DFT results

the reaction Ir(PF3)2* → Ir(PF3)* + PF3* on Si-terminated IrSi(011) (axes b < a < c) by rev-vdW-DF2 → Ir-P bond length in the transition state (breaking bond) 2.37 Å, modulus of the imaginary harmonic frequency of the transition structure on a rigid slab 57 cm-1, total net Bader charge of the adsorbed species in the TS geometry -0.65 e, ΔE_ZPE‡ for the forward reaction -0.03 eV